First-principles data

tetragonal yttrium digermanate by DFT-HSE06 => calculated minimum direct band gap 5.83 eV, calculated band-gap energy (incl. SOC) 5.82 eV